{"formula": "OH-terminated amorphous Al₂O₃ (7.2 OH nm⁻²)", "case": "surface O atom (bonded to 2 Al; accepting an H bond from N; 2.3 Å below the adsorbate-free surface's top heavy atom) beside reacted Zr(NEtMe)4 (turned into C12H33N4Zr (with H from the slab, on O)), surface coverage 0.45 nm⁻²", "xc": "r2SCAN+rVV10", "remark": "one small patch, and a learned potential made the glass; the surface is metastable, as it has a lower form; other products may be lower", "shortest bond length O-Al [Å]": 1.74, "longest bond length O-Al [Å]": 1.77, "hydrogen-bond length from H to its acceptor (accepted from N) [Å]": 1.83}